With r2SCAN+rVV10, we obtain for the reaction PH3(g) → PH2* + H* (dissociative adsorption) at two neighbouring rebonded atoms at a step's foot (bare Si and bare Si) on clean Si(001)-(2×1) with rebonded SB steps (in-plane supercell area 4.73 nm²) (remark: this method missed its lab check on barriers; other bonds change too; the steps were kept buckled, though a level form with spins is lower in some methods) a surface reaction barrier from the adsorbed reactant, E$_{act}$ of 0.21 eV and an E$_{TS}$ relative to separated reactants of -1.14 eV.
With rev-vdW-DF2, we obtain for the reaction Al(CH3)2(Cp)* → Al(CH3)(Cp)* + CH3* on Al-terminated γ-TiAl(110) (remark: this method puts whole depositions too far uphill) a reaction energy for separately adsorbed reactants and products of -0.07 eV.
Calculations on the removal of one surface atom as GeF4(g) on (100)-(2×1) Si$_{0.5}$Ge$_{0.5}$ with a single Cl on each dimer atom, after trading 4.9 Cl per nm² for F (1.23 nm² slab cell) with RPBE//r2SCAN+rVV10 (remark: not checked against measurements; a rebuilt layer, which a real surface needn't reach; an upper bound; one random arrangement of the alloy) yield a minimum removal energy over the sites sampled, any ligands coming from the surface of 5.24 eV.
Calculations on wz-Al$_{0.75}$Sc$_{0.25}$N with a cation-site Y concentration of 16.7% ((0001)-oriented film at -2% biaxial strain, single Al$_{28}$Sc$_{12}$Y$_8$N$_{48}$ special quasirandom structure, monodomain) with r2SCAN+rVV10 (remark: not checked against measurements) yield an elastic constant C$_{11}$ of 271 GPa, an elastic constant C$_{12}$ of 153 GPa, an elastic constant C$_{13}$ of 132 GPa, an elastic constant C$_{33}$ of 227 GPa and an elastic constant C$_{44}$ of 74 GPa.
Calculations on [Ni(C$_2$O$_4$)(H$_2$O)$_4$] dissolved in water (octahedral, triplet, ligand bound by 2 carboxyl O; ligand, in any protonation state: oxalate) with ωB97M-V/SMD//B3LYP-D4 with 12 explicit outer waters yield a summed IAO partial charge of the outer waters of 0.11 e.
Calculations on N_i in a supercell of m-HfO$_2$(010) between TiN(001) electrode slabs with an added 3.7 O per nm² (distance to the outermost electrode plane 1.7 Å, interface 1, sheet density 9.4×10¹³ cm⁻²) with PBEsol (remark: one site in one model; not checked against measurements) yield an E$_f$ at the electrode's E$_F$ (N$_2$ molecule reference) of 1.53 eV.
Calculations on SrTiO$_3$ in its perovskite form ((110) film clamped to the lattice of SrRuO3, space group Cc, pseudocubic axes a ≤ b) with PBEsol (remark: not checked against measurements; functionals disagree on how polar it is; omits the quantum motion that keeps real SrTiO3 non-polar) yield a mean polar off-centring of titanium along the a axis of 0.050 Å, an average polar displacement of Ti along b of 0.050 Å and a c component of the average Ti polar displacement of 0.061 Å.
Calculations on the gas-phase reaction [ScMe3]2 → 2 ScMe3 with CCSD(T)//PBE0-D3(BJ) (remark: not checked against measurements) yield a ΔH$_{diss}$(298 K) of 239.6 kJ/mol.